{"compound": "zinc-blende ZnSe", "system": "chlorine-hydrogen pair (Cl_Se–H_i), charge 0, C2v symmetry, local vibrational mode: the 3rd highest of 4, a bend or wag of H across its bonds to Zn and Zn", "method": "PBEsol at r2SCAN's lattice", "harmonic wavenumber (64-site cell, one k-point) [cm-1]": 548}
{"compound": "gas-phase ligand exchange between Sn(CH3)Cl3 and Al(CH3)3 to form Sn(CH3)2Cl2 and Al(CH3)2Cl", "method": "transition-state theory with Eckart tunneling on ωB97M-V//ωB97X-D3(BJ)", "remark": "not checked against measurements; overstated, as the saddle lies below the reactants", "log10 of the rate constant in cm³ molecule⁻¹ s⁻¹ (100 °C, high-pressure limit)": -16.5, "log10 of the rate constant in cm³ molecule⁻¹ s⁻¹ (200 °C, high-pressure limit)": -16.3, "log10 of the rate constant in cm³ molecule⁻¹ s⁻¹ (300 °C, high-pressure limit)": -16.1, "log10 of the rate constant in cm³ molecule⁻¹ s⁻¹ (400 °C, high-pressure limit)": -15.9}
{"compound": "monoclinic (P21/c) Hf0.5Zr0.5O2 with Y on 6.25% of the cation sites and H on 3.12% of the anion sites", "system": "stress-free, one quasi-random Hf15Zr15Y2O62H2 cell", "method": "HSE06 hybrid DFT", "mean static permittivity (at fixed strain)": 17.7, "lowest principal static permittivity (at fixed strain)": 15.1, "middle principal static permittivity (at fixed strain)": 18.3, "highest principal static permittivity (at fixed strain)": 19.7}
{"compound": "ZrN", "space_group": "Fm-3m, cubic", "system": "beryllium in an interstitial position (Be_i)", "method": "r2SCAN meta-GGA", "remark": "not checked against measurements", "solution energy (against bulk Be) [eV]": 4.76}
{"compound": "reaction Ir(CH2CH)(acac)* → Ir(acac)* + CH2CH* on Ir(100)", "system": "acac: acetylacetonate", "method": "harmonic transition-state theory on r2SCAN+rVV10//rev-vdW-DF2", "remark": "the same calculation in rev-vdW-DF2 missed its lab check on barriers", "log10 of the forward rate constant in s⁻¹ (200 °C)": 6.4, "log10 of the forward rate constant in s⁻¹ (300 °C)": 7.8, "log10 of the forward rate constant in s⁻¹ (400 °C)": 8.8, "log10 of the backward rate constant in s⁻¹ (300 °C, per site at unit coverages)": 4.2}
{"compound": "Si(100)-(2×1), with one Cl on each dimer atom", "system": "etch step (*Ge)2(*GeCl)SiCl + Cl2(g) → (*Ge)(*GeCl)SiCl2 + *GeCl (Cl2 breaking the Si-Ge back bond; Ge in place of three of the site's Si neighbours), 1.18 nm² cell", "method": "r2SCAN+rVV10", "change in the cell's outward dipole (after the step, with any gaseous product gone, from the surface before the step) [e Å]": 0.00}
{"compound": "POF3* on Pt(111)", "method": "RPBE//rev-vdW-DF2", "remark": "the same calculation in rev-vdW-DF2 missed its lab check", "adsorption energy (negative if bound) [eV]": 0.20, "formation energy (against H2O(g), PH3(g), HF(g) and H2(g)) [eV]": -1.03}
{"compound": "4H-SiC", "space_group": "P63mc, hexagonal", "system": "substitutional palladium on the carbon site (Pd_C), 4H polytype, C(h) site, q = 0", "method": "r2SCAN + T-matrix", "remark": "not checked against measurements", "lowest resonant phonon-scattering frequency (sharp or broad, from the scattering phase shifts) [THz]": 3.5}
{"compound": "β-Si3N4(0001) (NH2: 6.0 nm⁻², NH: 6.0 nm⁻²)", "system": "band of the antisymmetric N-H stretch of weakly hydrogen-bonded NH2 bonded to Si (one mode per cell) at the reacting site after the step N-H* + N-HfCl3* → (N)2HfCl2* + HCl (earlier: HfCl4 binds at N-H and loses Cl as HCl), 1.5 nm² surface cell", "method": "GGA-PBEsol", "remark": "not checked against measurements; another conformer than in r2SCAN+rVV10; the product may have lower forms; rough, from few k-points", "infrared intensity (per cell, summed over both in-plane directions) [km/mol]": 62}
{"compound": "a C vacancy with added 3 H near the interface of SiO2 on the polar faces of 4H-SiC", "system": "3.8 Å into the 4H-SiC from interface 1, the Si face, (0001), of 4H-SiC against SiO2", "method": "HSE06 hybrid DFT", "remark": "one site in one model", "net spin moment (charge state 0) [μB]": 1, "largest Hirshfeld spin of one atom, on Si (charge state 0) [μB]": 0.17}
{"compound": "Re", "space_group": "P63/mmc, hexagonal", "system": "freestanding 2.9-nm-thick (0001)-oriented thin film, 13-atomic-layer film with current flowing along [11-20] at 300 K", "method": "r2SCAN meta-GGA", "remark": "not checked against measurements; a lower magnetic state may have been missed", "ballistic conductance per width (Fermi level shifted by -0.2 eV) [G₀/nm]": 45.6, "ballistic conductance per width (Fermi level shifted by -0.1 eV) [G₀/nm]": 42.3, "ballistic conductance per width (Fermi level shifted by +0.1 eV) [G₀/nm]": 38.6, "ballistic conductance per width (Fermi level shifted by +0.2 eV) [G₀/nm]": 37.8}
{"compound": "HfO2", "space_group": "Pca21, orthorhombic", "system": "scandium-hydrogen pair (Sc_Hf–H_i), charge -2, C1 symmetry, local vibrational mode: the highest of 3", "method": "r2SCAN meta-GGA", "isotope shift of the harmonic wavenumber (D in place of the defect's H) [cm-1]": -447.6, "harmonic H/D wavenumber ratio (D in place of the defect's H)": 1.400}
{"compound": "Si–Ge bond cleavage in SiH(GeH3)2-GeH3 (a cluster model of SiGe) by aqueous F⁻ in the presence of NH4⁺", "system": "3 extra explicit H2O, [preassociated etchant] = 1 M, associative mechanism", "method": "r2SCAN-D4/SMD//B3LYP-D4", "remark": "this method missed its lab check; the change with temperature is unreliable; ωB97M-V's barriers for Ge and SiGe are far above those from measured etch rates", "log10 of the Eyring rate per bond in s⁻¹ (80 °C, 1 mol/L of preassociated etchant)": -2.5}
{"compound": "reaction Ru(CH3C(CH2)CHC(CH2)CH2)(dmpd)* → Ru(dmpd)* + CH3C(CH2)CHC(CH2)CH2* on Ru(10-15)", "system": "dmpd: 2,4-dimethylpentadienyl", "method": "harmonic transition-state theory on rev-vdW-DF2", "remark": "this method missed its lab check on barriers; only an estimate, as no saddle converged", "log10 of the forward rate constant in s⁻¹ (200 °C)": 6.1, "log10 of the forward rate constant in s⁻¹ (300 °C)": 7.4, "log10 of the forward rate constant in s⁻¹ (400 °C)": 8.3, "log10 of the backward rate constant in s⁻¹ (300 °C, per site at unit coverages)": -0.5}
{"compound": "zero-bias MIM junction of FE ZrO2(001) (Pca2_1) with Mo(110) on both sides", "system": "8 cation planes thick, bcc Mo strained to fit the film, abrupt single-domain model, polarization counted from cubic fluorite, with 1/2 O removed for each outermost cation at its top interface, polarized toward the top interface", "method": "r2SCAN+rVV10", "remark": "not checked against measurements", "out-of-plane zero-field polarization of the structure in the film's middle (counted from cubic fluorite) [μC/cm²]": 50.1, "electric displacement field in the film's middle [μC/cm²]": 49.2, "out-of-plane strain in the film's middle (relative to the bulk at the same in-plane lattice) [%]": 0.0, "mean out-of-plane polar cation-anion offset in the bulk [Å]": 0.29}
{"compound": "gas-phase conversion of GeH4 to GeH3OCH(CH3)2 via protonolysis by CH3CH(CH3)OH with release of H2", "method": "r2SCAN-D4//ωB97X-D3(BJ)", "reaction enthalpy at 298 K [kJ/mol]": -14.9}
{"compound": "surface-fluorinated monoclinic ZrO2(-111) (F coverage: 18.0 atoms/nm²)", "system": "reaction Zr(NH2)* + F* + NH3(g) → Zr(NH2)2* + HF(g) at a top Zr atom (originally bonded to 6 F; already out on the surface, 6.4 Å from its lattice site), reconstructed surface, 1.33 nm² cell", "method": "ωB97M-V//r2SCAN+rVV10", "remark": "not checked against measurements; a state may be metastable; includes a rearrangement of the surface; the surface has many rebuilt forms, and lower ones may exist; the surface is metastable, as it has a lower form", "reaction energy of the ligand's uptake [eV]": 0.92}
{"compound": "cubic diamond (C)", "system": "germanium-nitrogen pair (Ge_C–N_C), charge 0, spin 1/2, about Cs symmetry, nucleus: Ge with 1 N at 1.73 Å and 3 C at 1.77 to 1.79 Å, part of the defect, 2.69 Å from the atom with the most spin", "method": "PBEsol on HSE06 geometries", "quadrupole coupling eQVzz/h of ⁷³Ge [MHz]": -52.2, "net spin on the atom (in its Voronoi cell) [electrons]": 0.004}
{"compound": "α-cristobalite SiO2(101) with single silanols (one OH per surface Si) at 4.9 per nm²", "system": "reaction O-GeCl3* + Sb(SiMe3)3 → O-GeCl2(Sb(SiMe3)2)* + SiMe3Cl (ligand swap with a co-reactant; following O-H* + GeCl4 → O-GeCl3* + HCl; the grafted Ge is bonded to one O of the surface), 1.63 nm² supercell", "method": "r2SCAN+rVV10", "remark": "that state lies past the path's highest saddle", "zero-point correction to the adsorption energy before reaction [eV]": -0.01}
{"compound": "bixbyite In2O3", "system": "molybdenum-vacancy pair (Mo_In–V_In), charge +1, spin 1/2, on the In site with 6 O at a mean 2.18 Å and the In site with 6 O at a mean 2.19 Å, about C1 symmetry, nucleus: In with 6 O at 2.15 to 2.20 Å, 4.51 Å from the atom with the most spin", "method": "HSE06 hybrid DFT", "remark": "this charge is never the stable one; the isotropic part lacks core polarization", "principal ¹¹⁵In hyperfine value (smallest in size) [MHz]": -18.9, "principal ¹¹⁵In hyperfine value (middle in size) [MHz]": -22.0, "principal ¹¹⁵In hyperfine value (largest in size) [MHz]": -22.3}
{"compound": "wurtzite Al0.67Sc0.33N(0001) film sandwiched between two Mo(110) electrodes under short-circuit boundary conditions", "system": "8 cation planes thick, ordered alloy with zigzag chains of the rarer cation, bcc Mo strained to fit the film, single domain, with Si in place of all the outermost cations at its top interface, polarized toward the top interface, at the interface that the polarization points away from", "method": "r2SCAN+rVV10", "remark": "not checked against measurements", "distance from the film's outermost cations to the electrode's first plane [Å]": 2.55, "buckling of the electrode's first plane [Å]": 0.29, "Bader charge of the nearer half of the electrode [e/nm²]": 3.43, "mean Bader charge of the film's outermost N [e]": -2.01, "greatest height of the film's N beyond its outermost cations [Å]": 0.88}
{"compound": "Al2O3 layer on the (0001) surface of GaN", "system": "Ga atom (bonded to 4 N at 1.84 to 1.98 Å; 3.1 Å from the defect's centre; 4.2 Å into the GaN from the interface at the N face (000-1) of GaN) at a Ga vacancy (charge -3; 4.2 Å into the GaN from the interface at the N face (000-1) of GaN) in a stack", "method": "PBEsol ΔSCF on HSE06 geometries", "remark": "atoms' shifts narrowly missed their lab check; one small model of the interface; the glass has partly ordered", "core-level Ga 2p binding-energy shift (relative to the same atom without the defect) [eV]": -1.35, "initial-state part of the Ga 2p shift (relative to the same atom without the defect) [eV]": -1.34, "final-state (screening) part of the Ga 2p shift (relative to the same atom without the defect) [eV]": -0.01}
{"compound": "fcc Cu Σ9 (114)[1-10] symmetrical tilt grain boundary containing Zn", "system": "Cu-site substitution, solute areal density 3.69 nm⁻²", "method": "LAK + Landauer transport", "remark": "the same calculation in r2SCAN missed its lab check on pure metals' clean boundaries; a lower structure may exist; may not be converged", "specific resistance added to the clean boundary's [fΩ m²]": 0.017, "specific resistance [fΩ m²]": 0.139, "mean electron reflection probability [%]": 13.6, "Landauer conductance per area [×10¹⁵ S/m²]": 0.9767}
{"compound": "an SnS-type monolayer of SnSiS2 (Si and S above, Sn and S below)", "system": "uniform polarization reversal at fixed lattice, s is the path length over all atoms", "method": "r2SCAN+rVV10", "remark": "not checked against measurements; the gap closes away from the polar form, so it's sensitive to the k-mesh", "energy relative to the start at s = 2.71 Å [meV per 4-atom cell]": 821.6, "energy relative to the start at s = 3.26 Å [meV per 4-atom cell]": 245.4, "energy relative to the start at s = 3.61 Å [meV per 4-atom cell]": 0.0}
{"compound": "reaction Ru(C6H6)(chd)* → Ru(cyclo[CCHCHCHCHCH])(chd)* + H* on Al-terminated RuAl(100) precovered with 6.2 CH3 per nm²", "system": "1.61 nm² cell, chd: 1,3-cyclohexadiene", "method": "RPBE//rev-vdW-DF2", "remark": "the barrier may be too high, as the path starts above the reactants' lowest state", "energy of the transition state relative to the gas-phase reactant [eV]": 4.13}
{"compound": "free-standing brookite TiO2(210) slab with 4 cation layers", "system": "indexed with a = 9.2 Å, b = 5.4 Å, c = 5.1 Å, coverage of 4 HF per 73 Å² on each surface", "method": "r2SCAN+rVV10", "remark": "not checked against measurements", "mean bond length of F bound to 1 cation (at the surface) [Å]": 1.79, "mean Bader charge of F bound to 1 cation (at the surface) [e]": -0.64, "mean bond length of O bound to 3 cations (at the surface) [Å]": 1.95, "mean Bader charge of O bound to 3 cations (at the surface) [e]": -1.17, "mean bond length of OH bound to 2 cations (at the surface) [Å]": 2.00, "mean Bader charge of OH bound to 2 cations (at the surface) [e]": -0.59}
{"compound": "Mo3Si", "space_group": "Pm-3n", "system": "interstitial Cl, most stable site, Cl taken from HCl with release of H2", "method": "PBEsol on rescaled r2SCAN geometries", "remark": "not checked against measurements", "solution energy (without zero-point energy) [eV]": 8.10, "solution energy (with zero-point energy from r2SCAN) [eV]": 8.12}
{"compound": "free-standing (011) slab of nonpolar orthorhombic (Pbcn) ZrO2 with 8 cation layers", "system": "Miller indices referred to a 5.0 × 5.6 × 5.2 Å cell, clean surface", "method": "r2SCAN+rVV10", "remark": "this method missed its lab check; the Pbcn crystal isn't quite a minimum; it may have no barrier to the lower form; only metastable", "change from the bulk in the spacing between cation layers 1 and 2 (counted from the surface, mean of both faces) [%]": -3.8, "change from the bulk in the spacing between cation layers 2 and 3 (counted from the surface, mean of both faces) [%]": -13.1, "change from the bulk in the spacing between cation layers 3 and 4 (counted from the surface, mean of both faces) [%]": -3.4, "change from the bulk in the spacing between cation layers 4 and 5 (counted from the surface, mean of both faces) [%]": -4.2}
{"compound": "the product complex of the gas-phase protolysis Ta(CH3O)5 + HI → Ta(CH3O)4I + CH3OH", "system": "singlet", "method": "ωB97M-V//ωB97X-D3(BJ)", "remark": "not checked against measurements", "enthalpy at 298 K relative to the separated reactants [kJ/mol]": -95.0}
{"compound": "reaction MoO(acac)2(OH)* → MoO(acac)2* + OH* on Mo(111)", "system": "acac: acetylacetonate", "method": "r2SCAN+rVV10//rev-vdW-DF2", "remark": "the same calculation in rev-vdW-DF2 missed its lab check; close to its periodic image, so may depend on the cell's size", "activation barrier from the adsorbed reactant [eV]": 0.43}
{"compound": "GaAs", "space_group": "F-43m, cubic", "system": "Ni_Ga at the Ga core of the perfect 60° dislocation, Burgers vector 1/2⟨110⟩, line along ⟨110⟩, glide plane (111), core structure: glide set, with a 5/7 ring and a single period, one defect per 16.0 Å of line", "method": "r2SCAN meta-GGA", "remark": "not checked against measurements", "transition level above the bulk valence band (0/-1, in the bulk) [eV]": 0.29}
{"compound": "Si0.5Ge0.5(100)-(2×1), with one Cl on each dimer atom", "system": "surface Cl atom (bonded to Al of the adsorbate; 0.4 Å below the adsorbate-free surface's top heavy atom) beside reacted AlMe2Cl (split into CH3AlCl2 (with Cl from the slab, on Cl) and CH3 (on Si)), coverage 0.82 per nm²", "method": "HSE06 ΔSCF on r2SCAN+rVV10 geometries", "remark": "its lab check passed, but had no case like this; one random arrangement of the alloy; other products may be lower", "core-level Cl 2p3/2 binding energy (from the vacuum level of the adsorbate-free surface, calibrated to one measured line) [eV]": 204.14}